Calculated properties

## KAcW2O8 (C2/m)
r²SCAN results
calculated VBM–CBM gap: 4.21 eV